First-principles data

At the r²SCAN level, Cu solute at the Σ13 (31-40)/[0001] symmetrical tilt grain boundary of hcp Ru (Ru substitutional site, 2.5 Å off the boundary plane, 1 solute/0.83 nm²) (remark: this method missed its lab check) shows an energy of the segregated solute minus that of the solute on a substitutional site in bulk Ru of -0.25 eV.